* LaLu3Te12, two-dimensional structure: SevenNet-0 (machine-learned potential) (remark: doubtful: the cell and its end members may not have kept one structure) alloy formation energy referenced to the corresponding LaTe3 and LuTe3 sheets 5.538 meV per atom
* SnSi4 (C2): GGA-PBEsol max. Γ phonon freq. (computed cell) 487.9 cm⁻¹